DFT results

Formula & Symmetry & System & Method & Remark & Largest eigenvalue of the on-site force-constant matrix (all other atoms held fixed) [eV/Å²] & on-site IFC (intermediate axis, other atoms fixed) [eV/Å²] & Smallest eigenvalue of the on-site force-constant matrix with all other atoms held fixed [eV/Å²] \\
\hline
alpha-quartz silicon dioxide & - & $\mathrm{F_{O}}$-$\mathrm{V_{Si}}$ pair, charge -3, C1 symmetry, atom: the defect's F, with 1 Si as neighbours & r²SCAN & further local modes may be missing & 38.6 & 4.01 & 3.23 \\
4H-carborundum & P6$_3$mc, No. 186 & $\mathrm{Cl_{C}}$-$\mathrm{N_{C}}$ pair, 4H polytype, charge 0, C1 symmetry, atom: the defect's N, with 3 Si as neighbours & r²SCAN & the structure may be metastable in r2SCAN & 32.5 & 31.8 & 6.73 \\
elemental silicon & - & $\mathrm{Sn_{Si}}$-$\mathrm{N_{i}}$ pair, charge 0, Cs symmetry, atom: the defect's N, with 3 Si as neighbours & r²SCAN & - & 34.5 & 24.5 & 3.82 \\